Calculated properties

crystal & symmetry & theory & calculated bandgap [eV] \\
\hline
ordered LiMg$_{0.5}$Zn$_{0.5}$Ag$_2$ & R-3m, no. 166 & r2SCAN & 0.00 \\